DFT results

With PBEsol, we obtain for tetragonal ordered Ga₀.₂Al₀.₈N (space group No. 87) a Debye temperature ΘD from the average sound velocity of 1052 K.
With r2SCAN, we obtain for rhombohedral Ge1 O8 Rb2 Se2 (space group No. 166) a Debye temperature ΘD from the average sound velocity of 312.3 K.